Computed values

Q: What does r2SCAN+rVV10 give for rhombohedral Pd3Se2(01-12) surface [R32, no. 155]?
A: The E_surf is 0.95 J m⁻².

Task: estimate the DFT (r2SCAN) result for orthorhombic TiW2Re(114) surface [Immm, no. 71].
Answer: E_surf 3.57 J m⁻²

Task: estimate the DFT (r2SCAN) result for triclinic KMo2SbO8(012) surface [P-1, no. 2].
Answer: E_surf 0.26 J m⁻²

Q: What does DFT (r2SCAN) give for the (113) surface of MnCoB [Fmmm]?
A: The E_surf is 2.32 J m⁻².

Q: What does r2SCAN+rVV10 give for the (111) surface of TaReSi [Pnma]?
A: The E_surf is 2.73 J m⁻².

Q: What does DFT (r2SCAN) give for the (031) surface of Rh2Zn2B [Cmcm] (remark: perhaps lowered by a distortion)?
A: The E_surf is 1.64 J m⁻².

Q: What does DFT (r2SCAN) give for the (11-20) surface of Zr5CuSb3 [P63/mcm]?
A: The E_surf is 1.48 J m⁻².

Task: estimate the DFT (r2SCAN) result for monoclinic FeRh6Al3(10-1) surface [P2_1/m, no. 11].
Answer: E_surf 2.37 J m⁻²

Task: estimate the DFT (r2SCAN) result for the (21-30) surface of Zr5Ge3B [P63/mcm].
Answer: E_surf 1.84 J m⁻²

Task: estimate the DFT (r2SCAN) result for tetragonal Pd6InBi(001) surface [P4/mmm, no. 123].
Answer: E_surf 1.38 J m⁻²

Q: What does DFT (r2SCAN) give for hexagonal LiNi6Si4(20-21) surface [P-6m2, no. 187] (non-spin-polarized)?
A: The E_surf is 1.57 J m⁻².

Task: estimate the r2SCAN+rVV10 result for rhombohedral Cu4HfTe4(02-21) surface [R3m, no. 160].
Answer: E_surf 0.63 J m⁻²

Task: estimate the r2SCAN+rVV10 result for tetragonal Hf2NbGe2(100) surface [P4/mbm, no. 127].
Answer: E_surf 2.45 J m⁻²

Q: What does DFT (r2SCAN) give for monoclinic CsCu3S2(001) surface [C2/m, no. 12]?
A: The E_surf is 0.33 J m⁻².

Task: estimate the DFT (r2SCAN) result for the (211) facet of tetragonal SrH(OH) [P4/nmm, no. 129].
Answer: E_surf 0.50 J m⁻²

Q: What does DFT (r2SCAN) give for monoclinic BaMg6Si2(10-1) surface [C2/m, no. 12]?
A: The E_surf is 0.70 J m⁻².